When the reaction [C2H3O2]* + Hf(NMe2)4 → NMe2* + [C2H3O2]Hf(NMe2)3* (Hf(NMe2)4 = tetrakis(dimethylamido)hafnium) at a full inhibitor layer of acetic acid (bound by AcOH → C2H3O2* + H*; 3.2 per nm²) on bare C54-TiSi2(001) (1.57 nm² cell) is calculated with optB88-vdW//r2SCAN+rVV10 (remark: not checked against measurements; from a constrained structure, not a true saddle; the slab has a lower form), the transition-state energy referenced to the reactants at infinite separation is -0.52 eV and the activation barrier from the adsorbed state is 0.73 eV.
When a substitutional Pb impurity at the C site in 3C-SiC (under the most favourable growth conditions for the dopant, Δμ_Pb = 0 eV and Δμ_C = -0.59 eV relative to the elemental phases) is calculated with r2SCAN with HSE06 band edges (remark: not converged with the cell's size; not checked against measurements), the formation energy (charge +2, Fermi level at VBM) is 7.09 eV, the formation energy (charge +1, Fermi level at VBM) is 7.94 eV, the formation energy (charge 0, Fermi level at VBM) is 9.23 eV and the formation energy with the Fermi level at midgap is 9.06 eV.
When HBr adsorption on fluorinated bixbyite In<sub>2</sub>O<sub>3</sub>(111), bridging F coverage 3.4 nm⁻² (coverage 0.56 per nm², reacted: split into Br (on In) and H (on O), 1 Br-H bond opened) is calculated with rev-vdW-DF2//r2SCAN+rVV10 (remark: not checked against measurements; other products may be lower), the reactive adsorption energy relative to the gas-phase molecule (negative = exothermic) is -1.74 eV.
When CH3N(CH)CH3 adsorbed on Ir(111) is calculated with rev-vdW-DF2 (remark: this method missed its lab check), the E<sub>form</sub> (ref. CH<sub>4</sub>(g), NH<sub>3</sub>(g), H<sub>2</sub>(g)) is 1.65 eV.
We ran LAK on r2SCAN geometries on an O atom (bonded to 2 In and 1 Ga at 1.95 to 2.13 Å) in amorphous In-Ga-Zn oxide (In:Ga:Zn = 2:2:1) (defect-free, quenched sample 8) (remark: such values missed their lab check; a learned potential made the glass) and found that its ¹⁷O quadrupolar coupling constant C_Q is 2.88 MHz.
We ran rev-vdW-DF2 on the reaction Ru(dmbd)(CO)3* + O* → Ru(CH3C(CH)C(CH2)CH3)(CO)3* + OH* on Ru(10-11) (dmbd: 2,3-dimethylbutadiene) and found that its length of the breaking C-H bond in the transition state is 1.48 Å, its d(H–O) at the transition state for the incipient bond is 1.30 Å, its magnitude of the imaginary frequency at the transition state in the rigid-slab approximation is 1591 cm^-1, its net Bader charge of the adsorbate at the transition state is -1.85 e and its ZPE correction to the forward barrier is -0.16 eV.
We ran r2SCAN+rVV10//rev-vdW-DF2 on Al(EtCp)(CH3) adsorbed on Al/Ni-terminated NiAl(110) (remark: the same calculation in rev-vdW-DF2 missed its lab check) and found that its formation energy relative to Al(s), CH<sub>4</sub>(g) and H<sub>2</sub>(g) is 6.99 eV.
When Ti<sub>3</sub>SiC<sub>2</sub> MAX phase is calculated with PBEsol + Boltzmann transport (remark: the same calculation in r2SCAN missed its lab check), the phonon-limited electrical resistivity along a at 673 K is 37.2 μΩ cm, the c-axis phonon-limited resistivity at 673 K is 51.6 μΩ cm and the direction-averaged phonon-limited resistivity at 673 K is 41.0 μΩ cm.
When the breakdown of surface-bound CCCHCC to adsorbed CHCC and C2 fragments on (010)-oriented ScSi (Sc/Si surface termination, unit cell edges c < a < b) is calculated with rev-vdW-DF2 (remark: not checked against measurements; the program warned about an electronic state), the reaction energy with each species adsorbed separately is -0.17 eV.
We ran rev-vdW-DF2 on the reaction HCl* → Cl* + H* on Al-terminated θ-CuAl2(001) precovered with 5.5 Cl per nm² (1.46 nm² cell) (remark: not checked against measurements; an adsorbed state may be short-lived) and found that its reaction energy with each species adsorbed separately is -0.84 eV.
When F on O's site in amorphous In-Ga-Zn oxide (In:Ga:Zn = 10:1:1) (at an O site originally bonded to Ga at 1.83 Å, Zn at 1.94 Å, In at 2.13 Å, Fermi level at the conduction band minimum, against ½F2 and ½O2) is calculated with HSE06 hybrid DFT (remark: a learned potential made the glass; not checked against measurements; one site in one model; may include the glass's own relaxation), the E<sub>form</sub>, charge state +1 is -1.75 eV.
When a Ga atom (neighbours O at 1.89, 1.90, 1.91, 1.96 and 2.12 Å; nearest metal Zn at 2.83 Å) in Ga-Zn-O in the amorphous phase (Ga:Zn at. ratio 1:2) (sample 1, generated by quenching, no defect introduced) is calculated with HSE06 ΔSCF on r2SCAN geometries (remark: not checked against measurements; a learned potential made the glass), the ΔE<sub>B</sub>(Ga 2p) with respect to the pristine-film Ga average is 0.13 eV.
When a surface O atom (bonded to 3 Hf, and to Hf of the adsorbate; 1.3 Å below the adsorbate-free surface's top heavy atom) beside the adsorbed product of the step O-Hf(NEtMe)3* + H2O → O-Hf(NEtMe)2(OH)* + HNEtMe (earlier: Hf(NEtMe)4 binds at O-H and loses NEtMe as HNEtMe) on surface-hydroxylated m-HfO<sub>2</sub>(-111) (2.3 OH_t and 2.3 OH_br per nm²) (at a coverage of 0.76/nm²) is calculated with r2SCAN ΔSCF on r2SCAN+rVV10 geometries (remark: its lab check passed, but had no case like this; the product may have lower forms), the O 1s core-level binding energy (CLBE, from the surface's pre-adsorption vacuum level, aligned to one measured peak) is 535.15 eV, the O 1s CLS relative to the substrate component is -0.05 eV, the O 1s XPS shift due to initial-state effects, measured from the substrate's own peak is -0.10 eV and the screening component of the substrate-referenced oxygen 1s binding-energy shift is 0.05 eV.
When an ordered monolayer of the thiol C12H26S (R-SH → RS* + ½ H2, R = dodecyl) on bare Ta(110) surface is calculated with rev-vdW-DF2 (remark: this kind of calculation missed its lab check), the surface density that minimises the energy per adsorbed molecule (3.72, 4.35 and 5.21 compared) is 3.72 molecules/nm².
When the gas-phase dissociation BMe2Br⁻ → BMeBr + CH3⁻ is calculated with ωB97M-V//ωB97X-D3(BJ) (remark: not checked against measurements; the ion is at best metastable), the 0 K dissociation energy is 4.20 eV.
We ran ωB97M-V//ωB97X-D3(BJ) on the gas-phase dissociation Hf(NMe2)2(NEtMe) → Hf(NMe2)2 + NEtMe (remark: not checked against measurements) and found that its BDE at 0 K is 3.61 eV.